formula	system	method	result
Cl-covered Si(001)-2×1, strained by +3.0% in its plane	reaction Ge (second layer) + Si (top layer) → Ge (top layer) + Si (second layer) (direct exchange between the top two layers; the two bonded atoms swap places directly, with no adatom or vacancy to help), 2.51 nm² cell	r2SCAN+rVV10	zero-point correction to the activation barrier -0.05 eV; zero-point correction to the reaction energy 0.00 eV
α-cristobalite SiO2(101) at a single-silanol coverage of 4.9 groups/nm²	etch step (*O)3ZrF + H2O(g) → (*O)2ZrF(OH)···*OH (H2O adding across the Zr-O back bond; Zr in place of the reacting Si atom), 1.63 nm² cell	r2SCAN+rVV10	zero-point correction to the activation barrier (from the adsorbed state) -0.13 eV; zero-point correction to the transition-state energy (relative to the separated reactants) -0.02 eV; zero-point correction to the adsorption energy before reaction 0.11 eV; zero-point correction to the reaction energy (from the separated reactants to the product) 0.08 eV
H-covered Si(111) with one adatom bound to each topmost Si	etch step (*Si)SiH2F + H2O(g) → *SiH + SiH2F(OH)(g) (H2O breaking the last Si-Si back bond), 1.15 nm² cell	r2SCAN+rVV10	zero-point correction to the activation barrier (from the adsorbed state) -0.05 eV; zero-point correction to the transition-state energy (relative to the separated reactants) 0.01 eV; zero-point correction to the adsorption energy before reaction 0.05 eV; zero-point correction to the reaction energy (from the separated reactants to the separated products) 0.01 eV